First-principles data

At the r²SCAN level, Pd3Cd (space group P63/mmc) shows an atomic volume of 15.9 Å3/atom.
At the HSE level, cation-ordered rock-salt NbLi3O4 shows a calculated direct band gap of 5.51 eV.
At the r²SCAN level, CrIrGa (space group P-62m) shows a B0 of 182 GPa.
According to r²SCAN+rVV10, Ge3MoSe6 (space group P3m1, no. 156) has an atomic volume of 23.3 Å3/atom.
At the r²SCAN level, Ti2GaSiN5 (space group P-1, no. 2) shows a density of 4.62 g/cc, an E_compound − E_competing phases of 92 meV/atom and an E_coh of 5.81 eV/atom.
At the G₀W₀@HSE06 level, Na15Sn4ReO18F2 (space group P-1) shows a smallest direct quasiparticle gap from G0W0 on top of HSE06 of 5.32 eV and an excess of the smallest direct quasiparticle bandgap over the fundamental one in one-shot GW from HSE06 of 0.05 eV.
According to r²SCAN, Ni4Co3LiH2 (space group P-3m1, no. 164) has a density of 7.79 g/cc, an E_compound − E_competing phases of 108 meV/atom, an E_coh of 3.94 eV/atom and an electronic density of states at the Fermi level N(EF) of 0.80 per eV per atom.
At the r²SCAN level, Cu3Ir7Ta30 (space group Pmmm, no. 47) shows a B0 of 239 GPa.
At the r²SCAN level, MgHfN2 (space group I41/amd) shows a density of 8.59 g/cc, an E_compound − E_competing phases of -158 meV/atom and an E_coh of 6.09 eV/atom.
At the rev-vdW-DF2 level, BeBr2 (space group Pbcm, no. 57) shows a calculated VBM–CBM gap of 4.38 eV.
At the r²SCAN level, Co6InN3 (space group Cmmm) (remark: the magnetic order is undecided) shows a magnetic moment per atom of 1.07 μB per atom.
At the GGA-PBEsol level, L10 PdNi (space group P4/mmm, no. 123) shows a density of 10.87 g/cc, an E_compound − E_competing phases of 38 meV/atom and an electronic density of states at the Fermi level N(EF) of 1.69 per eV per atom.
According to r²SCAN+rVV10, Sr5Bi6NiO12Br6 (space group Amm2) has a magnetic moment per atom of 0.00 μB per atom.
According to r²SCAN, AlHfVO6 (space group P21/m) has a calculated direct band gap of 1.70 eV.
At the r²SCAN+rVV10 level, PdCu2Sb2 (space group P-3m1) shows a magnetic moment per atom of 0.00 μB per atom.
At the GGA-PBEsol level, Cr8Th3LaSi8 (space group P4/mmm, no. 123) shows an atomic volume of 16.9 Å3/atom.
According to r²SCAN+U+rVV10, CoSnWO6 (space group Pbcn) has a density of 7.65 g/cc and an E_compound − E_competing phases of 30 meV/atom.
At the GGA-PBEsol level, a Ni3Co3C(10-10) slab (space group P31m, no. 157) shows a work function of 4.54 eV.
According to HSE, Fe2O(PO4) (space group I41/amd) has an average altermagnetic splitting ⟨ΔE⟩ from HSE06 of 0.344 eV.
According to r²SCAN, Be3SiO4 (space group C222) has a density of 2.91 g/cc, an E_compound − E_competing phases of 209 meV/atom and an E_coh of 6.03 eV/atom.
According to r²SCAN, Eu3Cu2Se4 (space group C2/m) has a density of 6.71 g/cc, an E_compound − E_competing phases of 98 meV/atom, an E_coh of 4.25 eV/atom and an electronic density of states at the Fermi level N(EF) of 0.16 per eV per atom.
According to r²SCAN, K3CuSb2 (space group C2/c) has a calculated VBM–CBM gap of 0.75 eV.
According to r²SCAN+rVV10, the (10-1) surface of Ti2CrCoAs2 (space group P21/m) has a surface energy of 2.02 J/m2.
At the r²SCAN level, CrB5 (space group P-6m2) shows a calculated VBM–CBM gap of 0.00 eV.
At the PBEsol+DMFT at 600 K with a fixed double counting level, Ga6Co7Cr3 (space group P4/mmm, no. 123) shows a magnetic-ion PDOS normalized to the total DOS at the poorer DMFT gap edge (0 when the gap is absent or determined by a wide band) of 0.00 %.
At the r²SCAN level, ZrCu3O5 (space group P-1, no. 2) shows an atomic volume of 11.3 Å3/atom.
According to r²SCAN, the (02-21) surface of Ta3O (space group R-3c) has a work function of 3.85 eV.
At the r²SCAN level, Y7B3 (space group Pmmm, no. 47) shows a ΔHf of -0.23 eV/atom.
When BiOF (P4/nmm) is measured, the density is 9 g/cm³ (zavaritskite, synthetic). According to r²SCAN, zavaritskite (BiOF) has a density of 9.31 g/cc, an E_compound − E_competing phases of -23 meV/atom and an E_coh of 3.94 eV/atom.
According to HSE, Rb3CoO2 (space group Pnma) has a calculated direct band gap of 2.75 eV.
At the HSE level, Re3La2O9 (space group P63/m, no. 176) shows an atomic volume of 13.2 Å3/atom.
At the r²SCAN+rVV10 level, Cd4HgS5 (space group I-4, no. 82) shows a G of 15 GPa and a Young's modulus of 43 GPa.